* wurtzite-structure GaN containing 4.17 at.% beryllium and 4.17 at.% silicon relative to total cations, zero stress, one Ga₄₄Be₂Si₂N₄₈ special quasirandom structure (SQS): r²SCAN+rVV10 (remark: not checked against measurements) κ⊥ (static, perpendicular to c, fixed strain) 9.59, εzz (static, z ∥ c) at constant strain 10.60
* wurtzite ZnS doped with 33.3% Cd on the cation sites, zero stress, one Zn₃₂Cd₁₆S₄₈ special quasirandom structure (SQS): DFT (LDA) (remark: not checked against measurements) κ⊥ (static, perpendicular to c, fixed strain) 8.88, εzz (static, z ∥ c) at constant strain 9.40, high-frequency dielectric constant perpendicular to the c axis 6.21, ε∞ parallel to c 6.34
* wurtzite-structure GaN containing 4.17 at.% lithium and 4.17 at.% tantalum relative to total cations, zero stress, one Ga₄₄Li₂Ta₂N₄₈ special quasirandom structure (SQS): DFT-PBEsol (remark: not checked against measurements) κ⊥ (static, perpendicular to c, fixed strain) 10.62, εzz (static, z ∥ c) at constant strain 12.10
* wurtzite GaN with Be on 16.7% of the cation sites and Ge on 16.7% of the cation sites, stress-free, one quasi-random Ga32Be8Ge8N48 cell: DFT-HSE06 (remark: not checked against measurements) κ⊥ (static, perpendicular to c, fixed strain) 9.73, εzz (static, z ∥ c) at constant strain 10.71